Task: estimate the DFT-r2SCAN result for Nb4W3Mo2 in P-3m1.
Answer: density of states at the Fermi level with spin-orbit coupling 0.52 per eV per atom

Q: What does DFT-r2SCAN give for YPdAuSi2 in I-4m2?
A: The density of states at the Fermi level with spin-orbit coupling is 0.30 per eV per atom.

Task: estimate the DFT-r2SCAN result for Ba5Ga5Bi in P-6m2.
Answer: density of states at the Fermi level with spin-orbit coupling 0.23 per eV per atom

Task: estimate the DFT-r2SCAN result for Nb3V8W in P3m1.
Answer: density of states at the Fermi level with spin-orbit coupling 0.62 per eV per atom and cohesive energy with SOC 5.37 eV/atom

Q: What does DFT-r2SCAN give for Ti3BBi in Cmcm?
A: The density of states at the Fermi level with spin-orbit coupling is 0.66 per eV per atom.

Task: estimate the DFT-r2SCAN result for Ca3ScAu4 in P4/mmm.
Answer: density of states at the Fermi level with spin-orbit coupling 0.52 per eV per atom

Task: estimate the DFT-r2SCAN result for Hf3NiIr2Ga2Al in Amm2.
Answer: density of states at the Fermi level with spin-orbit coupling 0.18 per eV per atom

Q: What does DFT-r2SCAN give for BaPt5Au7 in Imm2?
A: The density of states at the Fermi level with spin-orbit coupling is 0.49 per eV per atom.

Task: estimate the DFT-r2SCAN result for Ni2PdSb in Pmmn.
Answer: density of states at the Fermi level with spin-orbit coupling 0.63 per eV per atom

Task: estimate the DFT-r2SCAN result for Pt3Bi2S2 in C2/m.
Answer: density of states at the Fermi level with spin-orbit coupling 0.30 per eV per atom

Task: estimate the r2SCAN+rVV10 result for Ca2La4Sb3N2 in I4/mmm.
Answer: density of states at the Fermi level with spin-orbit coupling 0.28 per eV per atom

Task: estimate the DFT-r2SCAN result for Ta2NbMo in F-43m.
Answer: density of states at the Fermi level with spin-orbit coupling 1.05 per eV per atom

Task: estimate the DFT-r2SCAN result for PdGeTe in P2_13.
Answer: density of states at the Fermi level with spin-orbit coupling 0.22 per eV per atom

Task: estimate the r2SCAN+rVV10 result for Ba4Pt2Bi5 in P2/m.
Answer: density of states at the Fermi level with spin-orbit coupling 0.37 per eV per atom

Task: estimate the DFT-r2SCAN result for LiAuSn in P6_3/mmc.
Answer: density of states at the Fermi level with spin-orbit coupling 0.26 per eV per atom

Q: What does DFT-r2SCAN give for Mn2TaAl in Fm-3m?
A: The density of states at the Fermi level with spin-orbit coupling is 0.54 per eV per atom and the cohesive energy with SOC is 4.61 eV/atom.

Task: estimate the DFT-r2SCAN result for Pd7BiSb2 in I4/mmm.
Answer: density of states at the Fermi level with spin-orbit coupling 0.58 per eV per atom

Task: estimate the DFT-r2SCAN result for Hf2ZrRhAu2Al3 in Amm2.
Answer: density of states at the Fermi level with spin-orbit coupling 0.43 per eV per atom

Task: estimate the DFT-r2SCAN result for MnNiIrGa in I-4m2.
Answer: density of states at the Fermi level with spin-orbit coupling 0.20 per eV per atom

Task: estimate the DFT-r2SCAN result for ordered In0.5Ga0.5Sn3 in P4/mmm.
Answer: density of states at the Fermi level with spin-orbit coupling 0.50 per eV per atom

Q: What does DFT-r2SCAN give for UGe2 in Cmmm?
A: The density of states at the Fermi level with spin-orbit coupling is 0.63 per eV per atom.

Task: estimate the DFT-r2SCAN result for Mg8Pt2Ga in C2/m.
Answer: density of states at the Fermi level with spin-orbit coupling 0.29 per eV per atom

Task: estimate the r2SCAN+rVV10 result for Ni2IrSe6 in C2/m.
Answer: density of states at the Fermi level with spin-orbit coupling 0.26 per eV per atom

Task: estimate the DFT-r2SCAN result for Pd6Cu5Te in Immm.
Answer: density of states at the Fermi level with spin-orbit coupling 0.32 per eV per atom